F4 Mn1 Zn1 in Pnc2, #30; SOGGA11 (remark: not the ground state); largest on-site spin moment 4.649 μ_B
Ag1 Al1 Cu1 Pt1 in Pmmm, #47, -1.6% biaxial strain in the (001) plane; EAM (force field) (remark: doubtful: it relaxed to a cell whose proportions differ from the given one's by over 8%); volume 14 Å^3/atom
Cu2 Rh5 in Immm, #71, +2.4% uniaxial strain along [001]; r²SCAN+D3(BJ)-ATM (remark: doubtful: the average over energy may be far from the value at the Fermi level itself, and can even change the other way); DOS near EF (about ±0.2 eV) 1.256 states/eV per atom
KNa3I4 in Cmmm; r²SCAN-L; E_form -1.6 eV atom⁻¹
C₇H₁₀Se₅ in P1, #1; HSE06; theoretical VBM–CBM gap 2.4 eV
Co3Au3In2 in Pm; r2SCAN; E_form 0.1 eV atom⁻¹
Au1 Cu2 Ge1 Te4 in I4̄2m, #121, +2% biaxial strain in the (001) plane; r2SCAN; unit-cell edge length a 6.180 angstrom; c lattice constant 11.62 angstrom; mass density 6.791 g/cm3; mean distance to the closest neighbouring atom 2.595 angstrom; shortest Te–neighbor distance in the first coordination shell 2.565 angstrom; longest Te–X distance (X = first-shell neighbor) 2.719 angstrom
Ga5 Ir1 U1 in P4/mmm, #123, +1% uniaxial strain along [100]; SevenNet-0 (machine-learned potential); elastic strain energy 0.560 meV per atom; σ (uniaxial, tension positive) 1.002 GPa
Co1 S4 Ti2 in C2/m, #12; RPA@r²SCAN (remark: doubtful: it includes the strain energy of another functional's geometry); E_form -1.3 eV atom⁻¹
Pd4CoNi4 in I4/mmm; r2SCAN; volume 13 Å^3/atom
Fe1 Ni1 Sn1 in F4̄3m, #216; PET-OMat-S (machine-learned potential); E_form 0.0 eV atom⁻¹
Br3 I1 Mg1 Rb2 in Immm, #71, at 4.5 GPa; HSE06; theoretical VBM–CBM gap 4.7 eV
B4 N2 P1 Sb1 in Cm, #8, -3% biaxial strain in the (100) plane; HSE06; theoretical VBM–CBM gap 0.0 eV
dibromogermane (GeH₂Br₂) in C2/c, #15; rVV10; electron effective mass 0.53 m₀
Na2 P1 Rb1 in Pmmn, #59; PET-OMat-S (machine-learned potential); volume 31 Å^3/atom
α-NbPd₃, -1.2% biaxial strain in the (001) plane; LDA; DOS near EF (about ±0.2 eV) 0.453 states/eV per atom; mean magnitude of the group velocity on the Fermi surface 4.705 10⁵ m/s; elastic strain energy 4.877 meV per atom; mean in-plane stress σ∥ (positive = tensile) -4.348 GPa